Calculated properties

NC–Si(O)–Si–H surface dimer | GGA-PBE | strain and steric energy penalty: 1.19 eV per dimer | electron removal energy: 7.13 eV
titanium on (110)-oriented silicon capped with 1 atomic layers of BeTe | Our DFT code (PBE) | electron barrier Φe: 0.731 eV | work of separation: 1.12 J m-2 | slope parameter S: 0.17
4 um, 6E16/cm3 doped 3C-SiC drift region | VASP (PBE) (remark: an upper limit) | log10 tunneling leakage at breakdown: -20 A/cm²
hexagonal BiAgEu in P6₃/mmc | r²SCAN+rVV10 | total magnetic moment per atom: 2.33 μ_B/atom
rhombohedral Mg₂CaCl₆ in R3̄ | r²SCAN+rVV10 | total magnetic moment per atom: 0.00 μ_B/atom
hexagonal CuBa in P6₃/mmc | r2SCAN meta-GGA | volume per atom: 35.8 A^3/atom
cubic NbLi₃Se₄ in P4̄3m | r²SCAN+rVV10 | crystallographic density Dx: 3.02 g/cm³ | energy above the convex hull of competing phases: 74 meV atom⁻¹ | atomization energy per atom: 3.92 eV atom⁻¹
NbC on nitride planes Al·Al·Al·Al·Al·Al·Al·Al·Al·Al·Al·Al on GaN at −1% strain, In in channel plane 5 | GGA-PBEsol (remark: planes in order from the GaN) | sheet carrier concentration: 19.9 10¹²/cm² | average potential barrier height: 2.02 eV | minimum nitride-plane buckling: 0.58 Å | depth of the confined electron gas: 9.82 Å | subband splitting ΔE: 0.899 eV
Si: the Si(001) surface with 3 F added, structure bff589 | Our DFT code (PBEsol) | energy relative to the starting structure: -1.06 eV
ZnO doped to 10^15.3 cm⁻³ with lithium, grown at 950 °C in 10^0 bar of hydrogen with the anion chemical potential a fraction 1 of the way from the anion-poor to the anion-rich limit, and subsequently annealed at 950 °C | Our DFT code (r²SCAN) (remark: hydrogen from H2 or its compound with the anion, whichever gives it the lower chemical potential) | Fermi energy εF at a temperature of 300 K: 0.271 eV | acceptor level EA: 0.234 eV | log10 of the solubility limit in cm⁻³: 20.81 | dopant supersaturation: -1.95 eV
monoclinic ScBiO₄ in P2/c | r2SCAN meta-GGA | total magnetic moment per atom: 0.00 μ_B/atom
tetragonal Sn₅Nb₂ (001) in P4/mbm | r²SCAN+rVV10 (remark: perhaps lowered by a distortion) | surface energy per unit area: 0.60 J m-2